First-principles data

formula; space group; case; experiment; theory; remark; me* [m₀]
ZrSe2O6; P-3m1; +3% biaxial strain in the (0001) plane, other dimensions held; -; r²SCAN+D3(BJ); doubtful; 0.85
C6H9N3S2; P2_1; at 1 GPa; -; r²SCAN+D3(BJ); doubtful; 2.21
CsKSnF6; P312; -; -; r²SCAN; -; 0.70
ZrSn2S6; P-3m1; -; -; r²SCAN+D3(BJ); -; 0.67
Rb3AgNa2Li2Te4; Fmm2; -; -; r²SCAN; -; 0.30
Ba2PbTe3; P-3m1; -2% biaxial strain in the (0001) plane; -; GGA-PBEsol; -; 0.43
Na3PSe4; Pmn2_1; -; -; AM05; -; 0.41
CaPb3Ge2O8; C2; -0.5% uniaxial strain along [010]; -; r²SCAN; -; 1.29
C6NH6Br3; P2_1/m; -; -; r²SCAN+D3(BJ); doubtful; 2.37
C2H6N4Se2; P2_1/c; -; -; rVV10; -; 3.28
Ta3NbO10; Cm; at 4 GPa; -; GGA-PBEsol; doubtful; 0.43
RbKPb2P2; P3m1; on the lattice of RbKPb2As2; -; GGA-PBEsol; -; 0.32
zinc-blende BeS; F-43m; -1% biaxial strain in the (001) plane; -; HSE; -; 0.35
Pb5HgSeTe5; P3m1; -; -; LAK; doubtful; 0.18
rhombohedral BiFeO3; R3c; +1.8% shear strain between [1-100] and [11-20]; -; GGA-PBEsol; -; 3.90
KRhSe2; R-3m; -1% uniaxial strain along [0001]; -; mBJ; -; 0.45
Kr; P6_3/mmc; at 8 GPa; Kr (solid, Fm-3m) at ambient pressure: electron mass 0.5 m_e (from Wannier series of methyl iodide impurity, impurity absorption spectra); MS-B86bl; -; 0.37
Li3TaO4; Pmn2_1; at 7.5 GPa; -; LDA; -; 0.99
C6F8O4; P-1; +3% uniaxial strain along [100]; -; r²SCAN+D3(BJ); doubtful; 6.20
RuAgF6; R-3; -; -; r²SCAN; doubtful; 1.94
Ba2LaTaO6; R-3; +1.5% uniaxial strain along [1-100]; -; rSCAN; doubtful; 0.77
Zr4Rh4SbAs3; P-43m; -; -; GLLB-SC; -; 0.32
3R-AgInO2; -; -1% biaxial strain in the (11-20) plane; -; r²SCAN; -; 0.33
S; C2/c; at 8 GPa; -; r²SCAN+D3(BJ); -; 0.60